First-principles data

Task: estimate the r²SCAN+U result for NiCr2TcO6 (R3).
Answer: modulus of rigidity (G) 103 GPa and modulus of elasticity 267 GPa

Q: What does DFT (r2SCAN) give for RbIr2Ge2 (I4/mmm)?
A: The modulus of rigidity (G) is 29 GPa and the modulus of elasticity is 71 GPa.

Task: estimate the DFT (r2SCAN) result for Y2AsO2 (P-3m1).
Answer: modulus of rigidity (G) 31 GPa and modulus of elasticity 86 GPa

Task: estimate the DFT-PBE result for BeB5P3 (P-42m).
Answer: modulus of rigidity (G) 166 GPa and modulus of elasticity 375 GPa

Task: estimate the DFT (r2SCAN) result for GdRu2Si2 (I4/mmm).
Answer: modulus of rigidity (G) 86.7 GPa and modulus of elasticity 219 GPa

Task: estimate the DFT (r2SCAN) result for TiNbN2 (I41/amd).
Answer: modulus of rigidity (G) 169 GPa and modulus of elasticity 430 GPa

Q: What does DFT-PBE give for HoAu4 (Pnma)?
A: The modulus of rigidity (G) is 27.1 GPa and the modulus of elasticity is 75 GPa.

Task: estimate the DFT (r2SCAN) result for RhSn2 (Fm-3m).
Answer: modulus of rigidity (G) 31 GPa and modulus of elasticity 86 GPa

Task: estimate the DFT (r2SCAN) result for ordered Sr0.75Ca0.25Si2 (R32).
Answer: modulus of rigidity (G) 32.8 GPa and modulus of elasticity 84 GPa

Q: What does DFT-PBE give for TbCoH3 (Pm-3m)?
A: The modulus of rigidity (G) is 37 GPa and the modulus of elasticity is 101 GPa.

Q: What does DFT (r2SCAN) give for LiIrCdH6 (F-43m)?
A: The modulus of rigidity (G) is 30.6 GPa and the modulus of elasticity is 79 GPa.

Task: estimate the r²SCAN+rVV10 result for Bi2SnTe4 (R-3m).
Answer: modulus of rigidity (G) 21 GPa and modulus of elasticity 52 GPa

Task: estimate the DFT (r2SCAN) result for BaAuSn (P-6m2).
Answer: modulus of rigidity (G) 15 GPa and modulus of elasticity 40 GPa

Q: What does DFT (r2SCAN) give for GdWP (P-62m)?
A: The modulus of rigidity (G) is 79 GPa and the modulus of elasticity is 199 GPa.

Task: estimate the r²SCAN+rVV10 result for BaZnAsF (P4/nmm).
Answer: modulus of rigidity (G) 33 GPa and modulus of elasticity 83 GPa

Q: What does DFT (r2SCAN) give for SrCa2PbO (Pmma)?
A: The modulus of rigidity (G) is 45 GPa and the modulus of elasticity is 105 GPa.